Computed values

RPBE predicts that the (001) surface of B2HfNb (Amm2) has a ΔE_O (RPBE) of -1.923 eV.
r2SCAN meta-GGA gives Si3Y4 (I-43d) a modulus of rigidity of 47 GPa and an elastic modulus (E) of 117 GPa.
the study of a defect (r2SCAN, against HSE06's band edges) gives the chlorine interstitial in gamma-tellurium dioxide (P212121) a defect formation energy at mid-gap under the most favorable growth conditions of 1.91 eV and an interstitial formation energy at mid-gap (elemental reference) of 0.71 eV.
r2SCAN meta-GGA gives Ag2HgS2Se2Si (C2) a heat of formation of -0.37 eV/atom.
HSE06+D3 predicts that OSb2Se2 (P4/nmm) has a theoretical minimum direct band gap of 0.06 eV, a theoretical band gap including spin-orbit coupling of 0.12 eV, a density of 6.62 g/cm^3 and a formation energy with respect to competing phases of 89 meV/atom.
r2SCAN meta-GGA predicts that Al3Mg4 (P6/mmm) has a density of 2.13 g/cm^3, a formation energy with respect to competing phases of 39 meV/atom, a crystal binding energy relative to isolated atoms of 2.50 eV/atom and a Fermi-level density of states of 0.43 per eV per atom. Experiment gives Al3Mg4 (phase not stated) a density of 2.15 g/cm³.
HSE06, as a correction to r2SCAN+rVV10 predicts that the (100) surface of Br4CsSTa (C2) has a HSE06 ionization potential of 7.38 eV and a HSE06 electron affinity of 4.35 eV.
a calculation of the electrons' pair interaction (RPA screening on LDA's bands, with Morel-Anderson retardation) predicts that InNi6Te2 (I4mm) has a Morel–Anderson pseudopotential for 25 meV phonons of 0.09.
r2SCAN meta-GGA gives C3TiV2 (Immm) a density of 5.54 g/cm^3, a crystal binding energy relative to isolated atoms of 6.83 eV/atom and a Fermi-level density of states of 0.411 per eV per atom.
r2SCAN meta-GGA gives NpO6Tm2 (P42/mnm) an A({001})/A_total from the Wulff construction of 0.9 %.
r2SCAN+rVV10 gives Hg7Tl5 (C2/m) an elongation of the equilibrium crystal habit of 1.03, a flatness of the crystal's equilibrium form of 1.02, a Wulff area ratio A_{hkl}/A_total for the dominant form of 32 %, an average surface energy of the equilibrium crystal shape of 0.45 J m-2 and an energy of formation for a particle 5 nanometres in size of 0.077 eV/atom.
r2SCAN+rVV10 predicts that AgBiPd2 (Fm-3m) has an atomic volume of 17.9 Å^3/atom.